the reaction BH2F* → BHF* + H* on Mo(110) by harmonic transition-state theory on RPBE//rev-vdW-DF2 → common logarithm of the rate constant of the back reaction in s⁻¹ per site, at 300 °C and unit coverages 8.4, base-10 logarithm of the reactive sticking coefficient at 300 °C 0.0